Calculated properties

MoSTe, nanosheet, biaxial strain ε∥ = +3%; Stillinger-Weber (force field); total energy per atom referenced to zero strain 16.73 meV/atom; mean normal membrane stress (tension positive) 2.535 N/m
orthorhombic PbBi2RuO6 (Pmm2, No. 25); r2SCAN meta-GGA; average DOS within approximately ±0.2 eV of the Fermi level 0.192 states/eV per atom
trigonal ordered In0.25Ga0.75S (P3m1, No. 156), -1% (0001) biaxial strain; r2SCAN+rVV10; mean atomic volume 22 Å³/atom
cubic KNbH3 (Pm-3m, No. 221); DFT (PBE); mean atomic volume 13 Å³/atom
tetragonal HfZr2Fe (P4/mmm, No. 123); PET-OMat-S (machine-learned potential); elastic stiffness constant C44 21.72 GPa; Poisson's ratio (Hill) 0.353; polycrystalline P-wave velocity 4.086 km/s; vt (polycrystal) 1.949 km/s; Debye temperature (elastic) 243.4 K
tetragonal IrPtAgAl (P4mm, No. 99), at the lattice parameters of CoPtAgAl; vdW-DF-C09; average DOS within approximately ±0.2 eV of the Fermi level 0.536 states/eV per atom; average Fermi velocity 5.184 10⁵ m/s
CsKWF6 (F-43m); DFT-LDA; formation energy per atom -2.7 eV atom⁻¹
cubic AgWO3 (Pm-3m, No. 221); DFT (PBEsol); mean atomic volume 12 Å³/atom